crystal & case & theory & mean length of its N-Ta bonds to the surface (before the kick) [Å] & net atomic charge from Bader analysis of the N atom about to be kicked [e] & avg. Bader charge (bonded Ta neighbors, pre-kick) [e] \\
\hline
bare cubic TaN(100) & recoil ejection of N from the surface, kick along the outward normal to the N atom, which has 5 N-Ta bonds to the surface and is outermost, 0.77 nm² cell at 0 K & DFT (r2SCAN) & 2.25 & -1.73 & 1.79 \\